First-principles data

CCHCHCC* dissociation into CCHCHC* and C* on Ir(100) | rev-vdW-DF2 | breaking C–C bond length in the transition state 1.87 Å | imaginary frequency of the transition state (magnitude, rigid slab) 453 1/cm | q_Bader(ads) at the TS -1.05 e | ZPE(TS) − ZPE(reactant state) -0.10 eV
reaction cyclo[C(CH)CCCHCH]* → CHCCHCHCC* on Al-terminated D023-ZrAl3(110) | rev-vdW-DF2 | breaking C–C bond length in the transition state 2.22 Å | imaginary frequency of the transition state (magnitude, rigid slab) 226 1/cm | q_Bader(ads) at the TS -3.76 e | ZPE(TS) − ZPE(reactant state) -0.10 eV
decomposition of surface-bound CHCHCHCH to surface-bound CHCHCH and CH on aluminum-terminated Ni2Al3(10-11) | rev-vdW-DF2 | breaking C–C bond length in the transition state 2.07 Å | imaginary frequency of the transition state (magnitude, rigid slab) 493 1/cm | q_Bader(ads) at the TS -3.46 e | ZPE(TS) − ZPE(reactant state) -0.12 eV
CH3C(CH)O* → CH3CO* + CH* on Pt(111) | rev-vdW-DF2 | breaking C–C bond length in the transition state 1.80 Å | imaginary frequency of the transition state (magnitude, rigid slab) 529 1/cm | q_Bader(ads) at the TS -0.29 e | ZPE(TS) − ZPE(reactant state) -0.10 eV
CH3CH* → CH3* + CH* on the Si/Ti-terminated C54-TiSi2(131) surface, indexed with a < b < c | rev-vdW-DF2 | breaking C–C bond length in the transition state 2.16 Å | imaginary frequency of the transition state (magnitude, rigid slab) 369 1/cm | q_Bader(ads) at the TS -1.51 e | ZPE(TS) − ZPE(reactant state) -0.09 eV